First-principles data

low-density a-InGaZnO4 model with ρ = 5.53 g·cm⁻³, Ga atom (bonded to 4 O; 3.88 Å from the defect) at an O vacancy holding two H (charge 0; as two H on metals; the missing O was bonded to 1 In, 1 Ga and 1 Zn; nearest metals Zn at 2.6 Å, In at 2.6 Å, Ga at 2.7 Å, Zn at 2.9 Å and Zn at 3.2 Å)
functional: HSE06 on r2SCAN geometries
remark: such values missed their lab check; a learned potential made the glass; the sign means little, as η is near 1
⁷¹Ga quadrupole coupling C_Q (eQV_zz/h): -17.7 MHz